Simulation summary

| Formula | Case | Theory | Remark | Oxygen K-edge photoabsorption cross section at peak 1 of 2 [Mb] | σ_peak (O K-edge, 2nd of 2 peaks) [Mb] |
|---|---|---|---|---|---|
| amorphous InGaZnO4 | O atom (neighbours Ga at 1.87 Å (which has 4 O), Ga at 2.02 Å (5 O), In at 2.27 Å (6 O), In at 2.45 Å (6 O)), defect-free, quenched sample 4, 1 eV broadening, energy scale calibrated to ZnO's measured peak | r2SCAN with half a core hole | not checked against measurements; a learned potential made the glass | 1.23 | 0.97 |